Computed values

The (110) surface of Mg3Rh2Cu (P4/mmm) (8.9 Å film) was studied in DFT (r2SCAN), where its calculated bandgap equals 0.0 eV. Within DFT-PBEsol, a Sr2IrAuIn4(010) slab (#38) (thickness t = 6.7 Å) is found to have an E_vac − E_F of 3.4 eV. Within HSE12s, a free-standing 2D crystal of ZrSnS4 (#31) (2-layer) is found to have a calculated lowest direct band-gap energy E_dir of 1.786 eV. Within DFT (r2SCAN), Ba2HgP2 (#36) is found to have a hole effective mass (harmonic mean over directions) of 0.313 m₀. Within rVV10, Au incorporated on the Pt sublattice (Au_Pt) in a sheet of PtPdTe3S (substituted fraction x = 1/4) is found to have a substitution energy of 1.1 eV. Ti incorporated on the Zr sublattice (Ti_Zr) in Zr3Au2Al (#227) (substituted fraction x = 1/12) was studied in SevenNet-0 (machine-learned potential), where its substitution energy equals 0.3 eV. Within DFT (LDA), TaTi2Fe3As3 (Amm2) (remark: doubtful: it includes the strain energy of another functional's geometry) is found to have a ΔH_f of -0.7 eV/atom. A thin (010)-oriented layer of ordered Mg0.5Cd0.5S (around 13 angstroms thick, outermost magnesium swapped out for tin) was studied in hybrid DFT (HSE06), where its IP equals 4.1 eV. MnHfF6 (#225) was studied in DFT (r2SCAN), where its highest spin magnetic moment among all atomic sites equals 4.449 μ_B. Within DFT (LDA), MoCo2Al (P4/mmm) (remark: doubtful: it includes the strain energy of another functional's geometry) is found to have a ΔH_f of -0.3 eV/atom. Within rVV10, a MgCd2S3(100) slab (#36) (thickness t = 18.4 Å) is found to have a calculated lowest direct band-gap energy E_dir of 1.905 eV. Within DFT-PBEsol, CuBiO3 (#62) is found to have a minimum optical phonon frequency ω_min at the Γ point (imaginary modes negative) of 46.24 cm^-1.